Simulation summary

Cu2InGaSe2S2 (space group Fmm2), -2.25% uniaxial strain along [010] / DFT-PBEsol (remark: without LO-TO splitting) / top optical phonon: 325 cm⁻¹
Zr3Nb3Ir2 (space group R32) / MACE-MPA-0 (machine-learned potential) (remark: without LO-TO splitting) / top optical phonon: 204 cm⁻¹
Pb2Sn2Se2STe (space group Cm), +2% biaxial strain in the (001) plane / DFT-r2SCAN (remark: doubtful: the cells may differ in a second way, such as a distortion that only some of them made, so their differences needn't come from the stated change; without LO-TO splitting) / top optical phonon: 172 cm⁻¹
Na2LiRhH6 (space group P-3m1) / DFT-HSE06 (remark: without LO-TO splitting) / top optical phonon: 1934 cm⁻¹
Ta2W2S7Se (space group P3m1) / r²SCAN+rVV10 (remark: without LO-TO splitting) / top optical phonon: 395 cm⁻¹
PtNiGeSi (space group Pmm2), at 2.5 GPa / DFT-HSE06 (remark: without LO-TO splitting) / top optical phonon: 409 cm⁻¹
BaSrTe2 (space group P4/mmm), at 1 GPa / DFT-r2SCAN (remark: without LO-TO splitting) / top optical phonon: 125 cm⁻¹
NiAs-type scandium monotelluride, +3% uniaxial strain along [11-20] / DFT (LDA) (remark: without LO-TO splitting) / top optical phonon: 234 cm⁻¹